First-principles data

crystal & symmetry & case & theory & result \\
\hline
HfSnSe$_{2}$Te$_{2}$ & Pm & -1% biaxial strain in the (001) plane & SCAN & average DOS within approximately ±0.4 eV of the Fermi level 0.261 states/eV per atom \\
ZrIr & Pmma & - & vdW-DF3-opt2 & average DOS within approximately ±0.4 eV of the Fermi level 0.711 states/eV per atom \\
Co5PdAl6 & Cmmm & +1.5% uniaxial strain along [010] & MS-B86bl & average DOS within approximately ±0.4 eV of the Fermi level 0.375 states/eV per atom; DOS spin polarization near E$_{F}$ 49.83 %; largest local spin magnetic moment μ$_{spin}$ 0.634 μ_B \\
ZrNb$_{2}$WSe$_{8}$ & Pmm2 & - & r2SCAN+D3(BJ) & average DOS within approximately ±0.4 eV of the Fermi level 0.525 states/eV per atom \\
ordered Ta$_{0.75}$Nb$_{0.25}$Al$_{3}$ & Im$\bar{3}$m & - & HSE06 & average DOS within approximately ±0.4 eV of the Fermi level 0.415 states/eV per atom \\
Co$_{2}$AgAl$_{4}$ & R$\bar{3}$m & no spin & WC & average DOS within approximately ±0.4 eV of the Fermi level 0.675 states/eV per atom \\
Ta$_{2}$Ir$_{5}$RuGe$_{4}$ & I4/mmm & +0.8% biaxial strain in the (001) plane & r2SCAN+SOC & average DOS within approximately ±0.4 eV of the Fermi level 0.462 states/eV per atom \\
USn$_{3}$ & P4/mmm & - & MGGAC & average DOS within approximately ±0.4 eV of the Fermi level 0.509 states/eV per atom; largest local spin magnetic moment μ$_{spin}$ 2.545 μ_B \\
Pt$_{2}$NiAgCo$_{8}$ & P2/m & +2% uniaxial strain along [010], other dimensions held & HSE06 & average DOS within approximately ±0.4 eV of the Fermi level 0.272 states/eV per atom; DOS spin polarization near E$_{F}$ -38.03 %; largest local spin magnetic moment μ$_{spin}$ 2.304 μ_B \\
WMo$_{2}$TiSe$_{8}$ & P3m1 & +3.6% uniaxial strain along [11-20] & r2SCAN+D3(BJ) & average DOS within approximately ±0.4 eV of the Fermi level 0.152 states/eV per atom; energy relative to the unstrained structure 12.13 meV per atom; uniaxial stress (tension positive) 5.010 GPa \\
ordered Zr$_{2}$Al$_{0.5}$In$_{0.5}$ & Pm & - & HSE06 & average DOS within approximately ±0.4 eV of the Fermi level 0.728 states/eV per atom \\
WCo$_{4}$NiSi$_{9}$ & R3m & - & WC & average DOS within approximately ±0.4 eV of the Fermi level 0.324 states/eV per atom \\